When N replacing O paired with Al replacing Hf in baddeleyite-type hafnia (charge -1, spin 1/2, on the O site with 3 Hf at a mean 2.08 Å, about C1 symmetry, nucleus: Hf with 6 O at 2.04 to 2.27 Å and 1 N at 2.20 Å, 2.2 Å from the atom with the most spin) is calculated with r2SCAN on HSE06 geometries (remark: this charge is never the stable one; the isotropic part lacks core polarization), the isotropic hyperfine coupling constant of ¹⁷⁷Hf is -26.4 MHz and the axial hyperfine constant b of hafnium-177 with A∥ = a + 2b is -0.78 MHz.